Calculated properties

crystal; symmetry; functional; calculated widest gap near the Fermi level [eV]; calculated gap between filled and empty levels [eV]
SnGe2SiO8; Cmm2; DFT-PBE; 1.400; 1.400
GaAlNP; P3m1; r²SCAN0; 0.872; 0.872